DFT-LDA predicts that a rhombohedral Y₂O₃(0001) slab (R3̄c, No. 167) (7.5-Å-thick slab) has an E_vac − E_CBM of 1.68 eV. Experiment gives Y2O3 (Ia-3) an electron affinity of 1.84 eV.
rev-vdW-DF2 predicts that a two-dimensional (2D) nanosheet of orthorhombic MoWSe₃Te (Pmn2₁, No. 31) (1 monolayer) (remark: doubtful) has an E_vac − E_CBM of 4.16 eV.
HSE06@PBE predicts that the (110) surface of BSbO4 (I41/amd) (8.9 Å film) has an E_vac − E_CBM of 6.13 eV.
DFT-LDA predicts that a θ-Al₂O₃(1 0 0) slab (17.4-Å-thick slab) has an E_vac − E_CBM of 3.06 eV. In the lab, Al2O3 (amorphous) shows an electron affinity of 3 eV.
WC predicts that a two-dimensional (2D) nanosheet of Sb₂Ge₃O₉ has an E_vac − E_CBM of 2.26 eV.
DFT (PBE) gives the (110) surface of Cs2YAgF6 (Fm-3m) (13.3 Å film) an E_vac − E_CBM of 3.16 eV.
SCAN predicts that a monoclinic NbYO₄(0 0 1) slab (P2/c, No. 13) (5.3-Å-thick slab) has an E_vac − E_CBM of 3.00 eV.
r2SCAN meta-GGA gives the (001) surface of rock-salt PbTe (Fm-3m) (12.9 Å film) an E_vac − E_CBM of 3.34 eV. Experimentally, PbTe (Fm-3m) has an electron affinity of 4.6 eV.
DFT-LDA gives an orthorhombic Pb₃Se₂Te(0 0 1) slab (Immm, No. 71) (19.8-Å-thick slab) an E_vac − E_CBM of 4.52 eV.
PW91 gives the (11-20) surface of CaIn2P2 (P63/mmc) (4.0 Å film) an E_vac − E_CBM of 3.48 eV.
vdW-DF gives a (11-20) film of GaAlP2 (about 8 Å thick ({110} on the underlying cubic axes), with Sb for the outermost P) an E_vac − E_CBM of 3.88 eV.
r2SCAN meta-GGA gives a scheelite HfGeO₄(0 0 1) slab (10.6-Å-thick slab) an E_vac − E_CBM of 3.85 eV.